V2GaN MAX phase, spin polarization neglected
functional: r2SCAN
calculated density: 6.69 g/cm3
atomization energy per atom: 5.10 eV atom⁻¹
Fermi-level density of states: 0.756 per eV per atom

Zr6FeGa2 [P-62m]
functional: r2SCAN+DMFT at 600 K with a fixed double counting, paramagnetic
Eg (DMFT, paramagnetic): 0.0 eV
m*/m_DFT from DMFT: 1.03

(40-1) As2Te2S surface [C2/m]
functional: r2SCAN+rVV10
γ_surf: 0.26 J/m^2

magnesium nickel silicide (MgNi2Si2) [I4/mmm], (102)-oriented surface, spin polarization neglected
functional: r2SCAN
γ_surf: 1.37 J/m^2

Ga2SbP [I-42d]
functional: r2SCAN
heat of formation: -0.34 eV atom⁻¹

Ni-Al compound Ni5Al3 [Cmmm]
functional: r2SCAN
heat of formation: -0.56 eV atom⁻¹

gamma-Ti3O5 [C2/c]
functional: r2SCAN+U
heat of formation: -3.21 eV atom⁻¹
measured: Ti3O5 (C2/m): formation enthalpy = -2459.4 kJ/mol, or -3.1862 eV/atom (298 K)

phosphoryl dibromide fluoride (POBr2F) [Pnma], (110)-oriented surface
functional: r2SCAN+rVV10
γ_surf: 0.12 J/m^2

Ca-Mg-Zn compound CaMgZn [Amm2]
functional: r2SCAN
magnetization M: 0.00 μB/atom

La4Al3O10 [I4/mmm]
functional: r2SCAN
heat of formation: -3.52 eV atom⁻¹

Fe-Co compound FeCo8 [I4/mmm], j: 0.62, double counting: fixed, bands: pbesol, kelvin: 600
functional: PBEsol+DMFT at 600 K with J = 0.62 eV and a fixed double counting
relative DMFT spectral weight of the magnetic ions at the poorer gap edge (taken as 0 for no gap or a gap set by a wide band): 0.00 %

indium disilicate (In2Si2O7) [C2/m], (20-1)-oriented surface
functional: r2SCAN+rVV10
γ_surf: 1.41 J/m^2

FeCo4Ni4 [P-3m1]
functional: r2SCAN
average volume per atom: 10.8 Å³ per atom

Ti-Cr-Rh compound Ti2CrRh [P4/mmm], (212)-oriented surface
functional: r2SCAN
γ_surf: 2.53 J/m^2

Ba5La3Se8 [R-3m]
functional: r2SCAN
average volume per atom: 32.9 Å³ per atom

Nb-Fe-Co compound Nb2Fe3Co [P6_3/mmc]
functional: r2SCAN
compression modulus: 158 GPa